DFT results

Within PBEsol on r2SCAN geometries, dissolved Nb in orthorhombic molybdenum hemicarbide [Pbcn] (rich limits from the elemental reference phases or the onset of spontaneous vacancy formation, neglecting secondary compound phases) (remark: the same calculation in r2SCAN missed its lab check) is found to have an activation energy for Mo-vacancy-mediated diffusion at equilibrium under Mo-rich conditions, referenced to the most stable site of 5.64 eV and an equilibrium activation energy for diffusion by the Mo vacancy mechanism, relative to its most stable site (C-rich limit) of 5.34 eV.
gaseous TiCl3(dmae) (name: trichloro(2-dimethylaminoethoxo)titanium) was studied in B2GP-PLYP-D3(BJ)//ωB97X-D3(BJ) (remark: not checked against measurements), where its vertical ionization potential equals 10.12 eV, its adiabatic ionization energy (AIE) including structural rearrangement of the cation equals 8.24 eV, its VEA equals 1.33 eV, its EA_adiab equals 1.91 eV and its vertical detachment energy (VDE) of the anion equals 2.32 eV.